First-principles data

Task: estimate the PBEsol ΔSCF on r2SCAN geometries result for the vacancy-Ge pair (V_N–Ge_Al) in aluminum nitride (AlN) (charge -2, atom: N with 3 Al at 1.87 to 1.88 Å and 1 Ge at 2.34 Å, 1.8 Å from the defect) (remark: such values missed their lab check).
Answer: core-level N 1s binding-energy shift (relative to the perfect crystal) -1.57 eV

Q: What does r2SCAN ΔSCF on r2SCAN+rVV10 geometries give for an N atom (in C2H7GaN; bonded to 2 H and Ga; accepting an H bond from O) of the adsorbed product of the step O-GaEt2* + NH3 → O-GaEt(NH2)* + C2H6 (earlier: GaEt3 binds at O-H and loses Et as C2H6) on α-cristobalite SiO2(101) with 4.9 single silanols per nm² (coverage 0.61 per nm²) (remark: not checked against measurements; the product may have lower forms)?
A: The core-level N 1s binding-energy shift (relative to N bonded to 3 H in gaseous NH3) is -1.15 eV, the initial-state part of the N 1s shift (relative to N bonded to 3 H in gaseous NH3) is 0.96 eV and the final-state (screening) part of the N 1s shift (relative to N bonded to 3 H in gaseous NH3) is -2.11 eV.

Task: estimate the HSE06 ΔSCF on r2SCAN+rVV10 geometries result for an N atom (in C8H25N4Sn; bonded to 2 C and Sn; one of 2 alike) of reacted Sn(NMe2)4 (turned into C8H25N4Sn (with H from the slab, on Hf and N)) on aminated m-HfO2(001) surface with bridging NH2 and bridging OH coverages of 3.8 and 3.8 nm⁻², respectively (adsorbed at an areal density of 0.95/nm²) (remark: not checked against measurements; the surface is metastable, as it has a lower form; other products may be lower).
Answer: core-level N 1s binding-energy shift (relative to N bonded to 2 C and Sn in gaseous Sn(NMe2)4) -1.33 eV

Q: What does r2SCAN ΔSCF on r2SCAN+rVV10 geometries give for an N atom (bonded to 2 C and Sn, and to Cu of the surface; one of 2 alike) of intact adsorbed Sn(NMe2)4 on clean Cu(111) surface (adsorbed at an areal density of 0.67/nm²) (remark: not checked against measurements; partly dissociated, with a bond stretched by over 18%; at best metastable, as a reacted form is lower)?
A: The core-level N 1s binding-energy shift (relative to N bonded to 2 C and Sn in gaseous Sn(NMe2)4, after adding the adsorbate-free surface's work function) is -1.36 eV, the initial-state part of the N 1s shift (relative to N bonded to 2 C and Sn in gaseous Sn(NMe2)4, after adding the adsorbate-free surface's work function) is 1.19 eV and the final-state (screening) part of the N 1s shift (relative to N bonded to 2 C and Sn in gaseous Sn(NMe2)4, after adding the adsorbate-free surface's work function) is -2.55 eV.

Q: What does r2SCAN ΔSCF on r2SCAN+rVV10 geometries give for an N atom (bonded to 2 C and Ta; one of 3 alike) of intact adsorbed Ta(NMe2)5 on bare α-Al2O3(0001) (coverage 0.73 per nm²) (remark: not checked against measurements; partly dissociated, with a bond stretched by over 18%; at best metastable, as a reacted form is lower)?
A: The core-level N 1s binding-energy shift (relative to N bonded to 2 C and Ta in gaseous Ta(NMe2)5, a mean over 5 such atoms) is 0.81 eV, the initial-state part of the N 1s shift (relative to N bonded to 2 C and Ta in gaseous Ta(NMe2)5, a mean over 5 such atoms) is 1.64 eV and the final-state (screening) part of the N 1s shift (relative to N bonded to 2 C and Ta in gaseous Ta(NMe2)5, a mean over 5 such atoms) is -0.83 eV.

Q: What does r2SCAN ΔSCF on r2SCAN+rVV10 geometries give for an N atom (in C6H18N3Ti; bonded to 2 C and Ti) of reacted TiCp(NMe2)3 (split into C6H18N3Ti (on Si and Ti) and C5H5 (on Ti)) on clean C54-TiSi2(001) slab (adsorbed at an areal density of 0.64/nm²) (remark: not checked against measurements; the thin slab distorts; the surface is metastable, as it has a lower form; other products may be lower; a charge-transfer final state, so the main line may lie higher)?
A: The core-level N 1s binding-energy shift (relative to N bonded to 2 C and Ti in gaseous TiCp(NMe2)3, after adding the adsorbate-free surface's work function) is -1.13 eV and the final-state (screening) part of the N 1s shift (relative to N bonded to 2 C and Ti in gaseous TiCp(NMe2)3, after adding the adsorbate-free surface's work function) is -1.79 eV.

Task: estimate the r2SCAN ΔSCF on r2SCAN+rVV10 geometries result for an N atom (in NH; bonded to H, and to 3 Al of the surface) of the adsorbed product of the step NH2* → NH* + H* (earlier: NH2 is adsorbed alone) on clean Al(111) surface (adsorbed at an areal density of 0.91/nm²) (remark: not checked against measurements; the product may have lower forms).
Answer: core-level N 1s binding-energy shift (relative to N bonded to 3 H in gaseous NH3, after adding the adsorbate-free surface's work function) -3.97 eV, initial-state part of the N 1s shift (relative to N bonded to 3 H in gaseous NH3, after adding the adsorbate-free surface's work function) 0.70 eV and final-state (screening) part of the N 1s shift (relative to N bonded to 3 H in gaseous NH3, after adding the adsorbate-free surface's work function) -4.67 eV

Q: What does HSE06 ΔSCF on r2SCAN+rVV10 geometries give for an N atom (in H3N2; bonded to 2 H and N, and to Ti of the surface; accepting an H bond from O) of the adsorbed product of the step OH* + N2H4 → NHNH2* + H2O on (001)-oriented anatase TiO2 after surface hydroxylation (4.7 × 10¹⁴ terminal OH groups/cm²) (adsorbed at an areal density of 0.78/nm²) (remark: not checked against measurements; the real surface's full reconstruction is left out; the product may have lower forms)?
A: The core-level N 1s binding-energy shift (relative to N bonded to 2 H and N in gaseous N2H4) is 0.38 eV.

Q: What does PBEsol ΔSCF on r2SCAN+rVV10 geometries give for an N atom (in C9H17N2Zr; bonded to 2 C and Zr, and to Zn of the surface; one of 2 alike) of the adsorbed product of the step O-H* + ZrCp(NMe2)3 → O-Zr(C5H5)(NMe2)2* + HNMe2 on hydroxylated wurtzite ZnO(0001), with 5.6 bridging OH per nm² (coverage 0.92 per nm²) (remark: not checked against measurements; the slab has an unscreened polarization field; the product may have lower forms)?
A: The core-level N 1s binding-energy shift (relative to N bonded to 2 C and Zr in gaseous ZrCp(NMe2)3, a mean over 3 such atoms) is -1.83 eV.

Task: estimate the PBEsol ΔSCF on r2SCAN+rVV10 geometries result for an N atom (in C6H18N3Zr; bonded to 2 H and Zr; accepting an H bond from N) of the adsorbed product of the step N-Zr(NEtMe)3* + NH3 → N-Zr(NH2)(NEtMe)2* + HNEtMe (earlier: Zr(NEtMe)4 binds at N-H and loses NEtMe as HNEtMe) on β-Si3N4(0001) termination carrying 6.0 NH2 + 6.0 NH per nm² (adsorbed at an areal density of 0.67/nm²) (remark: not checked against measurements; the product may have lower forms).
Answer: core-level N 1s binding-energy shift (relative to N bonded to 3 H in gaseous NH3) -4.34 eV

Q: What does HSE06 ΔSCF on r2SCAN geometries give for the N-C pair (N_B–C_B) in h-boron nitride (at the measured lattice, charge -1, atom: N with 2 N at 1.45 to 1.46 Å, part of the defect) (remark: such values missed their lab check)?
A: The core-level N 1s binding-energy shift (relative to the perfect crystal) is -2.15 eV.

Task: estimate the HSE06 ΔSCF result for an N atom (bonded to 3 Ga at 1.87 to 1.90 Å; 2.0 Å from the defect's centre; 4.1 Å into the GaN from the interface at the Ga face (0001) of GaN) at a Ga vacancy (charge +3; 3.4 Å into the GaN from the interface at the Ga face (0001) of GaN) in a stack of Al2O3/GaN(0001) stack (remark: atoms' shifts narrowly missed their lab check; one small model of the interface; the glass has partly ordered; includes a wider rearrangement of the stack; atoms move off their sites).
Answer: core-level N 1s binding-energy shift (relative to the same atom without the defect) -0.77 eV

Q: What does r2SCAN ΔSCF on r2SCAN+rVV10 geometries give for an N atom (bonded to 2 C and Si) of intact adsorbed SiH3(NMe2) on Mo(110)-(2×1) with 0.5 ML of O in threefold hollow sites (adsorbed at an areal density of 0.89/nm²) (remark: not checked against measurements; at best metastable, as a reacted form is lower)?
A: The core-level N 1s binding-energy shift (relative to N bonded to 2 C and Si in gaseous SiH3(NMe2), after adding the adsorbate-free surface's work function) is -0.60 eV, the initial-state part of the N 1s shift (relative to N bonded to 2 C and Si in gaseous SiH3(NMe2), after adding the adsorbate-free surface's work function) is 1.41 eV and the final-state (screening) part of the N 1s shift (relative to N bonded to 2 C and Si in gaseous SiH3(NMe2), after adding the adsorbate-free surface's work function) is -2.01 eV.

Task: estimate the HSE06 ΔSCF result for an N atom (bonded to 3 Ga at 1.87 to 1.88 Å; 3.6 Å from the defect's centre; 0.8 Å into the GaN from the interface at the N face (000-1) of GaN) at a Si dangling bond (backed by three N) (charge 0; spin moment 1 μB; 1.0 Å into the amorphous Si3N4 from the interface at the N face (000-1) of GaN) in a stack of Si3N4 on the polar faces of GaN (remark: atoms' shifts narrowly missed their lab check; one small model of the interface; the mean of any spin-split line).
Answer: core-level N 1s binding-energy shift (relative to the mean line inside the GaN without the defect) -0.90 eV

Q: What does PBEsol ΔSCF on HSE06 geometries give for an N atom (bonded to 3 Ga at 1.85 Å; 0.0 Å from the defect's centre; 0.8 Å into the GaN from the interface) at an N dangling bond (backed by three Ga) (charge -1; 0.8 Å into the GaN from the interface) in a stack of SiO2 on GaN(1-100) (remark: atoms' shifts narrowly missed their lab check; one small model of the interface)?
A: The core-level N 1s binding-energy shift (relative to the same atom without the defect) is -2.66 eV, the initial-state part of the N 1s shift (relative to the same atom without the defect) is -2.18 eV and the final-state (screening) part of the N 1s shift (relative to the same atom without the defect) is -0.48 eV.

Q: What does r2SCAN ΔSCF on r2SCAN+rVV10 geometries give for an N atom (bonded to H and 2 C, and to Ir of the surface) of intact adsorbed HNEt2 on clean Ir(111) surface (adsorbed at an areal density of 0.98/nm²) (remark: not checked against measurements)?
A: The core-level N 1s binding-energy shift (relative to N bonded to H and 2 C in gaseous HNEt2, after adding the adsorbate-free surface's work function) is 0.74 eV, the initial-state part of the N 1s shift (relative to N bonded to H and 2 C in gaseous HNEt2, after adding the adsorbate-free surface's work function) is 3.75 eV and the final-state (screening) part of the N 1s shift (relative to N bonded to H and 2 C in gaseous HNEt2, after adding the adsorbate-free surface's work function) is -3.01 eV.

Q: What does r2SCAN ΔSCF on r2SCAN+rVV10 geometries give for an N atom (bonded to 2 C and Si, and to In of the surface) of intact adsorbed SiMe3(NMe2) on bare In0.5Ga0.5As(110) (coverage 0.69 per nm²) (remark: not checked against measurements; the alloy is an ordered stand-in)?
A: The core-level N 1s binding-energy shift (relative to N bonded to 2 C and Si in gaseous SiMe3(NMe2)) is 0.38 eV, the initial-state part of the N 1s shift (relative to N bonded to 2 C and Si in gaseous SiMe3(NMe2)) is 2.41 eV and the final-state (screening) part of the N 1s shift (relative to N bonded to 2 C and Si in gaseous SiMe3(NMe2)) is -2.03 eV.

Task: estimate the PBEsol ΔSCF on r2SCAN geometries result for the Sc-Sc pair (Sc_Ga–Sc_Ga) in gallium nitride (GaN) (charge 0, atom: N with 2 Ga at 1.93 Å and 2 Sc at 2.05 to 2.06 Å, 2.0 Å from the defect) (remark: such values missed their lab check).
Answer: core-level N 1s binding-energy shift (relative to the perfect crystal) -0.68 eV

Task: estimate the PBEsol ΔSCF on r2SCAN+rVV10 geometries result for an N atom (bonded to 2 C and Zr, and to Zn of the surface) of intact adsorbed ZrCp(NMe2)3 on bare amorphous InGaZnO4 (coverage 0.86 per nm²) (remark: not checked against measurements; one small patch, and a learned potential made the glass; at best metastable, as a reacted form is lower).
Answer: core-level N 1s binding-energy shift (relative to N bonded to 2 C and Zr in gaseous ZrCp(NMe2)3, a mean over 3 such atoms) 1.34 eV

Q: What does PBEsol ΔSCF on HSE06 geometries give for an N atom (bonded to 1 H at 1.01 Å and 3 Ga at 1.95 Å; bonded to the added H; 6.3 Å into the Al0.25Ga0.75N from the interface at the Ga face (0001) of GaN) at interstitial H (charge +1; 5.3 Å into the Al0.25Ga0.75N from the interface at the Ga face (0001) of GaN) in a stack of Al0.25Ga0.75N grown pseudomorphically on GaN(0001) (remark: atoms' shifts narrowly missed their lab check; one small model of the interface; the alloy is an ordered stand-in)?
A: The core-level N 1s binding-energy shift (relative to the same atom without the defect) is 1.13 eV, the initial-state part of the N 1s shift (relative to the same atom without the defect) is 0.85 eV and the final-state (screening) part of the N 1s shift (relative to the same atom without the defect) is 0.28 eV.

Task: estimate the PBEsol ΔSCF on HSE06 geometries result for an N atom (bonded to 3 Si at 1.74 to 1.82 Å; 3.5 Å from the defect's centre; 1.9 Å into the amorphous Si4O5N2 from the interface) at a Si dangling bond (backed by three Si, a centre of the Pb family) with P in place of the Si (charge 0; 0.9 Å into the Si from the interface) in a stack of Si4O5N2 film on the Si(001) substrate (remark: atoms' shifts narrowly missed their lab check; one small model of the interface).
Answer: core-level N 1s binding-energy shift (relative to the same atom without the defect) 0.08 eV, initial-state part of the N 1s shift (relative to the same atom without the defect) 0.08 eV and final-state (screening) part of the N 1s shift (relative to the same atom without the defect) 0.00 eV

Q: What does HSE06 ΔSCF give for an N atom (bonded to 1 H at 1.01 Å and 3 Ga at 1.95 to 1.96 Å; bonded to the added H; 6.4 Å into the GaN from the interface at the N face (000-1) of GaN) at interstitial H (charge +1; 5.4 Å into the GaN from the interface at the N face (000-1) of GaN) in a stack of Al2SiO5/GaN(0001) stack (remark: atoms' shifts narrowly missed their lab check; one small model of the interface)?
A: The core-level N 1s binding-energy shift (relative to the mean line inside the GaN without the defect) is 1.32 eV.

Task: estimate the r2SCAN ΔSCF result for Cd on Ga's site next to N on P's site in zinc-blende GaP (F-43m) (charge -1, atom: N with 3 Ga at 1.99 Å and 1 Cd at 2.31 Å, part of the defect) (remark: such values missed their lab check; one k-point can split like atoms by about 0.3 eV).
Answer: core-level N 1s binding-energy shift (relative to N on P's site at charge 0) -0.81 eV, initial-state part of the N 1s shift (relative to N on P's site at charge 0) -0.87 eV and final-state (screening) part of the N 1s shift (relative to N on P's site at charge 0) 0.06 eV

Task: estimate the HSE06 ΔSCF on r2SCAN+rVV10 geometries result for an N atom (bonded to 2 C and Hf, and to La of the surface; one of 3 alike) of intact adsorbed HfCp(NMe2)3 on bare (0001)-oriented slab of hexagonal La2O3 (adsorbed at an areal density of 0.83/nm²) (remark: not checked against measurements; a little less sure, as it converged slowly).
Answer: core-level N 1s binding-energy shift (relative to N bonded to 2 C and Hf in gaseous HfCp(NMe2)3, a mean over 3 such atoms) -0.34 eV

Q: What does PBEsol ΔSCF on HSE06 geometries give for an N atom (bonded to 2 Si at 1.66 to 1.67 Å with an angle of 128°; 2.5 Å from the defect's centre; 0.3 Å into the amorphous Si3N4 from the interface) at interstitial H (charge -1; 0.8 Å into the Si from the interface) in a stack of Si3N4 film on the Si(001) substrate (remark: atoms' shifts narrowly missed their lab check; one small model of the interface)?
A: The core-level N 1s binding-energy shift (relative to the same atom without the defect) is -1.98 eV, the initial-state part of the N 1s shift (relative to the same atom without the defect) is -2.04 eV and the final-state (screening) part of the N 1s shift (relative to the same atom without the defect) is 0.06 eV.

Task: estimate the PBEsol ΔSCF on r2SCAN+rVV10 geometries result for an N atom (in C6H18N3Zr; bonded to 2 C and Zr, and to Zr of the surface) of the adsorbed product of the step O-H* + Zr(NMe2)4 → O-Zr(NMe2)3* + HNMe2 on OH-terminated m-ZrO2(001) (7.5 bridging OH nm⁻²) (adsorbed at an areal density of 0.93/nm²) (remark: not checked against measurements; the product may have lower forms).
Answer: core-level N 1s binding-energy shift (relative to N bonded to 2 C and Zr in gaseous Zr(NMe2)4) -0.07 eV

Q: What does HSE06 ΔSCF on r2SCAN+rVV10 geometries give for an N atom (bonded to 2 C and Hf, and to Ga of the surface; N-C 1.47 to 1.48 Å, N-Hf 2.51 Å, N-surface Ga 1.94 Å; one of 2 alike) of intact adsorbed HfCp(NMe2)3 on clean β-Ga2O3(010) surface (adsorbed at an areal density of 0.73/nm²) (remark: not checked against measurements; the surface is metastable, as it has a lower form; partly dissociated, with a bond stretched by over 18%; a bond of the surface opens)?
A: The core-level N 1s binding-energy shift (relative to N bonded to 2 C and Hf in gaseous HfCp(NMe2)3, a mean over 3 such atoms) is 1.60 eV.

Q: What does HSE06 ΔSCF give for an N atom (bonded to 2 Si at 1.63 Å with an angle of 121°; 3.8 Å from the defect's centre; 3.4 Å into the amorphous Si3N4 from the interface) at a Si dangling bond (backed by three N) with B in place of the Si (charge -2; 6.6 Å into the amorphous Si3N4 from the interface) in a stack of SiO2 over Si3N4 (remark: atoms' shifts narrowly missed their lab check; one small model of the interface; its carriers may lie in a trap of the stack's own)?
A: The core-level N 1s binding-energy shift (relative to the mean line inside the amorphous Si3N4 without the defect) is -3.25 eV.

Q: What does PBEsol ΔSCF on r2SCAN+rVV10 geometries give for an N atom (in C2H6N; bonded to 2 C, and to Ti of the surface) of the adsorbed product of the step ZrCp(NMe2)3 → Zr(C5H5)(NMe2)2* + NMe2* on bare TiN(100) (coverage 0.86 per nm²) (remark: not checked against measurements; the program warned about the relaxation's electronic state; the product may have lower forms; the hole is probably overscreened in this small cell)?
A: The core-level N 1s binding-energy shift (relative to N bonded to 2 C and Zr in gaseous ZrCp(NMe2)3, a mean over 3 such atoms, after adding the adsorbate-free surface's work function) is -2.05 eV.

Task: estimate the RPBE ΔSCF on r2SCAN+rVV10 geometries result for an N atom (in C4H11NSi; bonded to 2 C and Si, and to Ru of the surface) of reacted SiH3(NEt2) (split into C4H11NSi (on O and Ru) and 2 × H (on Ru)) on Ru(0001), with a quarter layer of O in hcp hollows (2×2) (coverage 0.99 per nm²) (remark: not checked against measurements; other products may be lower).
Answer: core-level N 1s binding-energy shift (relative to N bonded to 2 C and Si in gaseous SiH3(NEt2), after adding the adsorbate-free surface's work function) -0.31 eV

Q: What does PBEsol ΔSCF on r2SCAN+rVV10 geometries give for an N atom (bonded to 2 C and Hf, and to Pt of the surface; one of 2 alike) of intact adsorbed Hf(NMe2)4 on bare Pt(111) (coverage 0.94 per nm²) (remark: not checked against measurements)?
A: The core-level N 1s binding-energy shift (relative to N bonded to 2 C and Hf in gaseous Hf(NMe2)4, after adding the adsorbate-free surface's work function) is 0.85 eV.